Calculated properties

isolated N⁰–Pt⁰ atom pair, for the lowest state found, signed by the polarity of the platinum end; scalar-relativistic r2SCAN; dipole moment at a separation of 0.5 Å -1.65 D; dipole moment at a separation of 0.6 Å -1.63 D; dipole moment at a separation of 0.7 Å -3.86 D; dipole moment at a separation of 0.8 Å -3.21 D; dipole moment at a separation of 0.9 Å -2.66 D; dipole moment at a separation of 1 Å -2.03 D
quartz (silicon(IV) oxide) in P3₂21, Hᵢ, charge -1, atom: O with 2 Si at 1.58 to 1.75 Å, 3.3 Å from the defect; HSE06 ΔSCF on r2SCAN geometries (remark: such values missed their lab check); O 1s XPS chemical shift relative to the defect-free host -2.48 eV
isolated Mn⁰–Hg⁰ atom pair, ΔE = E_pair − ΣE_atom, lowest electronic state identified; scalar-relativistic PBE0 (remark: not checked against measurements); interaction energy at a separation of 2.2 Å 1.611 eV; interaction energy at a separation of 2.4 Å 0.681 eV; interaction energy at a separation of 2.6 Å 0.240 eV; interaction energy at a separation of 2.8 Å 0.038 eV
an isolated pair of neutral Ca and Tc atoms, lowest electronic state found, head-on collision, by centre-of-mass energy; scalar-relativistic r2SCAN (remark: not checked against measurements); r_min at 1000 eV 0.573 Å; r_min at 3000 eV 0.3929 Å
adsorbate-free Si(001)-(2 × 1), reaction AsH2C(CH3)3(g) → AsHC(CH3)3* + H* (dissociative adsorption) at facing atoms of two dimer rows (bare Si and bare Si), computational cell spanning 2.36 nm^2; r2SCAN+rVV10 (remark: a state with two lone dangling bonds may have a lower, spin-polarized form; its k-points omit Γ, so the gap may be too wide); computed final-state thin-slab band gap (products adsorbed, surface states included) 0.60 eV
gaseous PBr3⁻, doublet, anion of: phosphorus tribromide; ωB97X-D3(BJ); length of the shortest bond between central P and ligand Br 2.229 Å; max. central atom-ligand distance d(P-Br) 2.501 Å; min ∠Br-P-Br 93 °; largest ∠Br–P–Br 160 °
ScAl in Pm-3m, F migration by the interstitial mechanism, under 1 bar each of HF and H2, as if the solution stayed dilute and no compound formed; PBEsol + harmonic transition-state theory on rescaled r2SCAN geometries and vibrations (remark: not checked against measurements); log₁₀ of the permeability Φ (atoms m⁻¹ s⁻¹) at 400 °C 11.4; log₁₀ of the permeability Φ (atoms m⁻¹ s⁻¹) at 800 °C 14.0
β-trisilicon tetranitride, Nᵢ, charge -3, atom: N with 3 Si at 1.74 Å, part of the defect; r²SCAN; QTAIM atomic charge of N in the ground state -2.31 e
titanium disilicide in Fddd, solute Nb atoms, element-rich limits at μi = μi(pure element) or where a vacancy formation energy reaches zero, other compounds neglected; r²SCAN (remark: not checked against measurements; a lower, disordered structure isn't counted; this route is in doubt); equilibrium activation energy for diffusion by the interstitial mechanism, relative to its most stable site (Ti-rich limit) 4.26 eV; equilibrium activation energy for diffusion by the interstitial mechanism, relative to its most stable site (Si-rich limit) 5.84 eV
gas-phase dissociative electron attachment e⁻ + ZnEt(nBu) → Zn(nBu)⁻ + C2H5; r2SCAN-D4//ωB97X-D3(BJ) (remark: not checked against measurements); 0 K thermochemical limit for the reaction 1.90 eV
amorphous In-Ga-Zn-O (In:Ga:Zn = 3:1:1), O atom (of those within 4 Å) whose 1s level changes most at an O vacancy (charge 0); HSE06 on r2SCAN geometries (remark: such values missed their lab check; a learned potential made the glass; some sites may ionize in a larger cell; some sites include a lasting rearrangement of the glass); ¹⁷O NMR quadrupolar coupling magnitude abs(C_Q), averaged over 16 sites 3.20 MHz; smallest magnitude of C_Q = e²qQ/h for ¹⁷O among 16 sites 1.17 MHz; maximum absolute nuclear quadrupole coupling constant C_Q of oxygen-17 among 16 sites 5.47 MHz; standard deviation (1σ) of the magnitude of the ¹⁷O quadrupolar coupling constant C_Q over 16 sites 1.48 MHz; size of the quadrupole coupling C_Q of ¹⁷O (mean over the 3 sites where it's bonded to 3 In) 5.10 MHz; mean absolute ¹⁷O NQCC (C_Q) for the 3 sites with a first coordination shell of 3 In and 1 Ga 2.52 MHz
beryllium-doped Hf₀.₅Zr₀.₅O₂ in the polar Pca2_1 phase, Be on 3.12% of cation sites with compensating V_O on 1.56% of O sites, single-domain (001) epitaxial film at -2% in-plane biaxial strain, single Zr₁₆Hf₁₅BeO₆₃ SQS, 1 ∥ long axis, 3 ∥ polarization defined relative to the fluorite phase; LDA (remark: not checked against measurements); elastic constant C44 87 GPa; elastic constant C55 82 GPa; elastic constant C66 129 GPa
NiSi2 in Fm-3m, Ti on Ni's site; RPBE + defect scattering theory (remark: not checked against measurements; the real crystal may never be dilute in its defects); residual resistivity increase per at.% of defects, dilute limit 23.6 μΩ cm per at.%
Si-O hydrolysis step in acidic wet etching of SiO₂ (modeled by the Si(OSiH₃)(OH)F-OSiH₃ cluster) with aqueous H₃O⁺, 1 M etchant, 3 more waters treated explicitly, associative channel; LC-ωPBE-D3(BJ)/SMD//B3LYP-D4 (remark: this method missed its lab check; probably too high, as the hydronium must stay beside the bond); Gibbs free energy of the reactant complex relative to the separated reactants at 25 °C 38.3 kJ/mol; activation free energy from the separated reactants to the first transition state (Si–O bond formation) at 25 °C 68.7 kJ/mol; Gibbs free energy of the first intermediate (adduct) relative to the separated reactants at 25 °C 69.8 kJ/mol; Gibbs energy ΔG at 25 °C of transition state 2 (2 hydrogen transfers) referenced to infinitely separated reactants 81.1 kJ/mol; ΔG(separated reactants → adduct Int2) at 25 °C 77.9 kJ/mol; ΔG(TS3, Si–O cleavage) vs. separated reactants at 25 °C 83.9 kJ/mol
SiF4 adsorbed on amorphous Al2O3 with 7.2 OH per nm², coverage 0.90 per nm², intact; r2SCAN+rVV10 (remark: not checked against measurements; one small patch, and a learned potential made the glass; the surface is metastable, as it has a lower form; a bond of the surface opens); adsorption energy, negative when adsorption is favourable -1.22 eV
aqueous scission of the silicon–oxygen bond in Si(OSiH₃)(OH)₂-OSiH₃ (a molecular model for SiO₂) by H₃PO₄ in the presence of H₃O⁺, 3 additional explicit water molecules, 1 M preassociated etchant, alternative associative pathway, not the lowest path found; ωB97M-V/SMD//B3LYP-D4 (remark: this method missed its lab check); Gibbs free energy of activation ΔG‡ at 25 °C for the greatest climb from the reactants or any previously reached minimum 69.5 kJ/mol
Pt(111) slab, initially bare, with Br surface coverage of 3.7 atoms per square nanometre, reaction HBr(g) → Br(surface) + 1/2 H2(g), in-plane supercell area: 0.80 nm2; rev-vdW-DF2//r2SCAN+rVV10 (remark: r2SCAN+rVV10 missed its lab check; r2SCAN+rVV10's magnetism here may be an artefact); mean reaction energy between zero coverage and this coverage -1.01 eV
dissociation of an isolated ReCl₄ molecule into ReCl₃ and Cl⁻ upon capture of a free electron; PBE0-D3(BJ)//ωB97X-D3(BJ) (remark: not checked against measurements); 0 K thermochemical limit for the reaction -0.24 eV
orthorhombic Hf₀.₅Zr₀.₅O₂ film between (001)-oriented tungsten electrodes, with 6.0 extra oxygen atoms per square nanometer, mean line of the regular Hf atoms 3 to 5.5 Å from the metal in the orthorhombic Hf0.5Zr0.5O2 in a stack; PBEsol on r2SCAN geometries (remark: one small model of the interface; the stack has a lower, rebuilt form; the frozen core made Hf's shifts 21% too large in test molecules); 1σ site-to-site variation in initial-state ΔBE(Hf 4f) 0.16 eV
an isolated pair of neutral Al and Tl atoms, lowest electronic state found, the interaction energy over the bare nuclei's repulsion; scalar-relativistic r2SCAN (remark: not checked against measurements; lacks spin-orbit coupling, which matters here); Coulomb screening factor for atoms 1 Å apart 0.00875; Coulomb screening factor for atoms 1.1 Å apart 0.00616; Coulomb screening factor for atoms 1.2 Å apart 0.00438; Coulomb screening factor for atoms 1.3 Å apart 0.00313; Coulomb screening factor for atoms 1.4 Å apart 0.00223; Coulomb screening factor for atoms 1.5 Å apart 0.00158
a-InGaZnO₄ (cooling rate 270 K/ps), Zn atom (bonded to 4 O; 4.00 Å from the defect) at an O vacancy holding two H (charge 0; as two H on metals; the missing O was bonded to 1 In, 1 Ga and 2 Zn; nearest metals Ga at 1.8 Å, Zn at 2.0 Å, In at 2.2 Å, Zn at 2.3 Å and In at 3.6 Å); r²SCAN (remark: such values missed their lab check; a learned potential made the glass); ⁶⁷Zn quadrupole coupling C_Q (eQV_zz/h) 20.7 MHz; ηQ 0.12
GeO₂ in the amorphous state, reaction Ge-O + H2 → Ge-H + H-O of one molecule with one Ge-O bond, averaged over 3 representative bonds; PBE0-D3(BJ) on r2SCAN+rVV10 geometries (remark: barely checked against measurements; a learned potential made the glass; probably about 0.2 eV too low, to judge by coupled cluster on molecules; reducing the cations instead may be far more favourable); reaction barrier measured from the free molecule and the empty glass 2.09 eV; activation energy relative to the molecule's lowest-energy state next to the bond 2.19 eV
bare Cu(111), C atom (in CH3S; bonded to 3 H and S; one of 2 alike) of reacted Me2S2 (split into 2 × CH3S (on Cu)), coverage 1.14 per nm²; RPBE ΔSCF on r2SCAN+rVV10 geometries (remark: its lab check passed, but had no case like this; other products may be lower); BE(C 1s) relative to the Fermi edge with single-line experimental calibration 284.50 eV
t-HfO₂ (001) slab in vacuum (P42/nmc, 6 cation layers), indexed with a = 3.6 Å, b = 3.6 Å, c = 5.2 Å, coverage of 3 H₂O per 25 Å² on each surface; HSE06 on r2SCAN+rVV10 geometries (remark: not checked against measurements); E(parent bulk) − E(monoclinic P21/c bulk) 154.7 meV per cation
(110) face of bare molybdenum, ordered monolayer of the amine C18H39N (R-NH2 → RNH2*, R = octadecyl), surface density 4.77 molecules per nm², 1 in each cell; rev-vdW-DF2 (remark: not checked against measurements); energy change per molecule on reaction of the gas with the uncoated surface (negative if energy is released) -2.50 eV; monolayer formation energy per unit area from the uncoated surface and the gas (negative if favourable) -11.9 eV/nm²; bare-substrate work function 4.82 eV
magnesium monoxide, Hᵢ–Hᵢ, charge +1, spin 1/2, about D2h symmetry, nucleus: O with 6 Mg at 2.09 to 2.11 Å, 2.75 Å from the atom with the most spin, mean of 2 alike; r2SCAN on HSE06 geometries (remark: this charge is never the stable one; in a test radical the isotropic part was over 25% off the all-electron value); isotropic ¹⁷O hyperfine constant A_iso -9.25 MHz; anisotropic ¹⁷O hyperfine coupling constant b (A∥ = a + 2b) -1.77 MHz
gas-phase reaction AlCl3(NMe3) → AlCl3 + NMe3; PBE0-D3(BJ) (remark: this method missed its lab check); bond dissociation energy at 298 K (as an enthalpy) 181.2 kJ/mol; molar reaction entropy Δ_rS_m at 298 K and 1 bar 174 J/(mol K)
bare Ru(0001), reaction Ru(tmm)(CO)3 → C7H5O3Ru* + H* (by C-H scission; Ru(tmm)(CO)3 = tricarbonyl(trimethylenemethane)ruthenium) at a full inhibitor layer of 2,2,6,6-tetramethyl-3,5-heptanedione (enol) (bound by Hthd → C11H19O2* + ½ H2; 1.9 per nm²), 1.57 nm² cell; r2SCAN+rVV10 (remark: not checked against measurements; an unconfirmed saddle; the inhibitors move aside, over an unknown barrier; the top may be a constrained point on the way into the layer); energy of the transition state with respect to the separated reactants 1.65 eV; ETS − EIS, with the adsorbed state as initial state (IS) 2.25 eV; ΔETS, inhibited minus uninhibited surface, each at its best site 5.28 eV
bare tungsten(110), reaction AlMe2(OiPr) → AlMe(OiPr)* + Me* (AlMe2(OiPr) = isopropoxodimethylaluminium), 1.13 nm² periodic slab model; r2SCAN+rVV10 (remark: this method missed its lab check on barriers; an unconfirmed saddle); ETS − EIS, with the adsorbed state as initial state (IS) 0.02 eV; energy of the transition state with respect to the separated reactants -2.98 eV
Al(N(CH₃)₂)Br(ad) dissociation to Al(N(CH₃)₂)(ad) + Br(ad) over Al₃Sc(111) (Al/Sc termination); optB88-vdW//rev-vdW-DF2 (remark: this method puts whole depositions too far uphill); ΔEr (each adsorbed species calculated separately) 0.25 eV
InP (F-43m) with C replacing 3.12% of the P atoms (6.1×10²⁰ cm⁻³), periodically arranged neutral impurities, cell dimensions from r2SCAN+rVV10 for the undoped crystal, no spin-orbit interaction; LAK on r2SCAN geometries (remark: not checked against measurements); free-hole density normalized to the dopant density (p/N_dop) 1
monolayer MoSe2, etch step Cl2(g) → Cl (held as an anion, near the surface but with no covalent bond to it) + Cl (on 1 Se) (Cl2 breaking its Cl-Cl bond), in-plane supercell area: 1.51 nm2; r2SCAN+rVV10; q_Bader(Se, reacting atom) at the TS -0.42 e